Calculated properties

Formula; Space group; Functional; Zero-frequency electronic refractive index; High-frequency relative permittivity; Refractive index at 589 nm; Δn (long-wavelength limit); Refractive-index anisotropy at 589 nm; Direct absorption onset at α = 1 μm⁻¹ [eV]
Ca2HfTiN4; P2/m; r2SCAN shifted to the HSE06 gap; 2.96; 8.75; 3.79; 0.241; 0.299; 1.89